Simulation summary

TiMoN2 (Pmm2, no. 25)
functional: r²SCAN
cell volume per atom: 9.8 Å3/atom

TiPtSiGe (Pmc21), +3% biaxial strain in the (001) plane
functional: r²SCAN
cell volume per atom: 16.5 Å3/atom

Si5C3Ge2 (R3m, no. 160), +0.5% biaxial strain in the (0001) plane
functional: PET-MAD-S 1.6 (machine-learned potential)
cell volume per atom: 14.0 Å3/atom

HfTiZr2S8 (C222, no. 21), -1.5% biaxial strain in the (100) plane
functional: PET-OMat-S (machine-learned potential)
cell volume per atom: 23.0 Å3/atom